DFT results

We ran r2SCAN ΔSCF on r2SCAN+rVV10 geometries on a surface Al atom (bonded to 6 Al, and to Cl and W of the adsorbate; 0.4 Å above the adsorbate-free surface's top heavy atom; one of 2 alike) beside intact adsorbed WCl5 on bare Al(111) slab (areal coverage of 0.91 per square nanometer) (remark: its lab check passed, but had no case like this; may be in another magnetic state) and found that its BE(Al 2p3/2) relative to the Fermi edge with single-line experimental calibration is 72.60 eV, its Al 2p3/2 binding energy shift relative to the substrate peak is -0.05 eV, its Al 2p3/2 CLS in the initial-state approximation, relative to the substrate peak is 0.13 eV and its core-hole screening contribution to the Al 2p3/2 BE shift relative to the substrate signal is -0.18 eV.
We ran r2SCAN ΔSCF on r2SCAN+rVV10 geometries on a surface Al atom (bonded to 5 O, and to Cl of the adsorbate; 1.6 Å below the adsorbate-free surface's top heavy atom) beside reacted HCl (split into Cl (on Al) and H (on O)) on (1-102) face of alpha-phase Al2O3, hydroxylated to 4.1 terminally bound and 4.1 bridge-bonded OH per nm² (areal coverage of 0.82 per square nanometer) (remark: its lab check passed, but had no case like this; its calibration, in a metal, may not carry over; other products may be lower) and found that its Al 2p3/2 core-level binding energy (CLBE, from the surface's pre-adsorption vacuum level, aligned to one measured peak) is 79.41 eV.
When a surface Al atom (bonded to H and 3 N; 0.1 Å below the adsorbate-free surface's top heavy atom) beside intact adsorbed SiH3(NMe2) on bare AlN (10-10) substrate (areal coverage of 1.08 per square nanometer) is calculated with r2SCAN ΔSCF on r2SCAN+rVV10 geometries (remark: its lab check passed, but had no case like this; its calibration, in a metal, may not carry over; at best metastable, as a reacted form is lower), the Al 2p3/2 core-level binding energy (CLBE, from the surface's pre-adsorption vacuum level, aligned to one measured peak) is 77.39 eV.